Calculated properties

With r²SCAN + harmonic transition-state theory, we obtain for Ar interstitial migration in Mo<sub>3</sub>Al (space group Pm-3n, no. 223) (under 1 bar of Ar, as if the solution stayed dilute and no compound formed) (remark: not checked against measurements) a log10 permeability in atoms/(m·s) at 100 °C of -161.9, a log10 permeability in atoms/(m·s) at 400 °C of -83.1 and a log10 permeability in atoms/(m·s) at 800 °C of -46.5.

Calculations on gaseous PMe2(NEtMe) (name: (ethylmethylamino)dimethylphosphine) with ωB97M-V//ωB97X-D3(BJ) (remark: not checked against measurements) yield a vertical IP of 8.14 eV and an AIE of 7.12 eV.

Calculations on the transfer of one chlorine atom from ScCl<sub>3</sub>* to the surface, leaving ScCl<sub>2</sub>*, on Al<sub>3</sub>Sc(111) (Al/Sc-terminated, 3.4 preadsorbed CH<sub>3</sub>CH(CH<sub>2</sub>)CH<sub>3</sub>/nm²) (1.16 nm² cell) with harmonic transition-state theory on RPBE//rev-vdW-DF2 (remark: the saddle has no imaginary mode on a rigid slab; the layer rearranges into a higher form than its reference, and a lower one may exist; may be too fast, as any rise to the separated fragments isn't counted) yield a log10 of the reactive sticking coefficient at 300 °C, neglecting site blocking by the layer of -16.0.

Calculations on a substitutional Cu impurity at the Ge site in argutite (GeO<sub>2</sub>) (charge 0, spin 3/2, about Cs symmetry, nucleus: O with 2 Ge at 1.84 to 1.86 Å and 1 Cu at 1.93 Å, 1.93 Å from the atom with the most spin) with HSE yield a smallest-magnitude principal value of the ¹⁷O hyperfine tensor of -13.3 MHz, a ¹⁷O A-tensor eigenvalue of intermediate magnitude of -13.3 MHz, a ¹⁷O A-tensor eigenvalue of largest magnitude of -40.6 MHz and a core-polarization contribution to the ¹⁷O isotropic hyperfine coupling constant of 7.12 MHz.

Calculations on a Ga-site vacancy close to the Al<sub>2</sub>O<sub>3</sub>/In<sub>0.5</sub>Ga<sub>0.5</sub>As(110) interface (1.0 Å into the In0.5Ga0.5As from interface 1, the upper (110) face of In0.5Ga0.5As against Al2O3, at a site bonded to 3 As + 1 O, Fermi level at the VBM of In0.5Ga0.5As, against α-Ga) with HSE (remark: one site in one model; the defect moves or rebonds away from this site; not converged with the cell's size; a hybrid's energy for a metal is a doubtful reference; not checked against measurements) yield a formation energy of the defect with charge q = +3 of 2.12 eV.

Calculations on one impact of a neutral 5 eV O atom on restructured bare β-Si<sub>3</sub>N<sub>4</sub>(0001) surface (incident along the normal, on a line that passes 1.78 Å from N 0.8 Å below the top and 0.46 Å from Si 1.9 Å below the top, slab at 0 K, depths below the host's highest atom, negative above it) with r²SCAN molecular dynamics (remark: one trajectory, not a mean) yield an instantaneous separation r between the projectile and its nearest neighbour at 54.7 fs of 1.59 Å, an instantaneous separation r between the projectile and its nearest neighbour at 68.2 fs of 1.41 Å, an instantaneous separation r between the projectile and its nearest neighbour at 82.1 fs of 1.69 Å, an instantaneous separation r between the projectile and its nearest neighbour at 103.3 fs of 1.48 Å, an instantaneous separation r between the projectile and its nearest neighbour at 165 fs of 1.48 Å and an instantaneous separation r between the projectile and its nearest neighbour at 207.1 fs of 1.44 Å.

With r²SCAN-D4//ωB97X-D3(BJ), we obtain for the gas-phase dissociative ionization e⁻ + PdCpH → PdH + Cp⁺ + 2 e⁻ (remark: not checked against measurements) a thermochemical onset at 0 K of 10.31 eV.

With rev-vdW-DF2, we obtain for CO2 adsorbed on Ir(100) a change in zero-point vibrational energy (ZPVE) upon adsorption of -0.01 eV, a total net Bader charge summed over the adsorbate atoms of -0.83 e, a work function change upon adsorption at one adsorbate per 1.19 nm² of 0.17 eV and a highest-frequency harmonic mode of the adsorbate of 1336 cm-1.